- wurtzite GaN (P63mc), In on Ga's site next to Mn on Ga's site, charge -1, spin 5/2, about Cs symmetry, nucleus: Ga with 4 N at 1.90 to 1.96 Å, 3.16 Å from the atom with the most spin, mean of 2 alike: DD-PBE0 on HSE06 geometries ⁶⁹Ga quadrupole coupling constant -12.6 MHz, atomic spin population (Voronoi partitioning) 0.011 electrons
- beta-Ga₂O₃ (C2/m), (N_O + Li_Ga) complex, charge +1, spin 1, on the Ga site with 4 O at a mean 1.84 Å and the O site with 3 Ga at a mean 1.91 Å, about C1 symmetry, nucleus: Ga with 5 O at 1.92 to 2.04 Å and 1 N at 2.20 Å, 2.2 Å from the atom with the most spin: PBEsol on HSE06 geometries (remark: the sign means little, as η is near 1) ⁶⁹Ga quadrupole coupling constant 14.9 MHz
- InGaZnO4 (P2/m), W on In's site, Ga and Zn ordered in rows, charge +1, spin 1, on the In site with 6 O at a mean 2.19 Å, about C2h symmetry, nucleus: Ga with 5 O at 1.86 to 2.16 Å, 3.61 Å from the atom with the most spin, mean of 2 alike: PBEsol on HSE06 geometries (remark: sensitive to the k-mesh) ⁶⁹Ga quadrupole coupling constant 15.1 MHz, atomic spin population (Voronoi partitioning) 0.001 electrons